Computed values

HSE03 predicts that ZrSe (space group P6_3/mmc) has a calculated E_gap of 0.00 eV.

optB86b-vdW gives HfVCr2N2 (space group Amm2) (using the HfVMo2N2 cell parameters) a calculated E_gap of 0.00 eV.

Experiment gives unstrained Ta2O5 (phase not stated) a band gap of 3.9 eV. GW (G0W0@HSE06) predicts that B-Ta2O5 (-2% biaxial strain parallel to (100)) has a calculated E_gap of 4.96 eV.

vdW-DF-C09 gives CsK3S2 (space group P-4m2) a calculated E_gap of 1.98 eV.

HSE06 hybrid DFT gives Bi2RuFeO6 (space group P4/mmm) (under 10 GPa pressure) a calculated E_gap of 0.00 eV.

DFT-LDA gives W2Ru5Ni (space group Amm2) (+1% biaxial strain in the (001) plane) a calculated E_gap of 0.00 eV.

HSE06 hybrid DFT predicts that BaPb2Nb2O8 (space group R3m) has a calculated E_gap of 4.93 eV.

CAM-B3LYP predicts that cubic NO2 has a calculated E_gap of 7.59 eV.

rSCAN predicts that Cr3Se4 (space group R-3) has a calculated E_gap of 0.00 eV.

HSE06 hybrid DFT gives MnHg3Se4 (space group P-43m) (-0.5% biaxial strain parallel to (111)) (remark: doubtful) a calculated E_gap of 0.25 eV.

SCAN+rVV10 gives Cd3SnS3Te (space group Amm2) (on the lattice of Pb3SnS3Te) (remark: doubtful: the gap is so narrow that the bands may be crossed or inverted) a calculated E_gap of 0.14 eV.

HSE06+D3(BJ) predicts that C5H6N2O5 (space group P-1) has a calculated E_gap of 3.80 eV.